DFT results

Compound & Symmetry & System & Method & Result \\
\hline
GaBa4 & I4/m & (1 0 1) slab, thickness t = 11.6 Å & DFT (PBEsol) & work function 2.3 eV \\
MgZr3Pd12 & P4/mmm & neutral C interstitial, 32-atom cell & r²SCAN+SOC & density of states within about 0.4 eV of the Fermi level 0.318 states/eV per atom \\
ordered Ga0.75Al0.25As & P3m1 & neutral point defect Al_Ga (site 3 of 6), 48-atom cell, chemical potentials of the pure elements & r2SCAN meta-GGA & formation energy -0.4 eV \\
LiTaCoGa & F-43m & Mo substituting for Ta, 1 in 8 & MACE-MPA-0 (machine-learned potential) & substitution energy 0.7 eV \\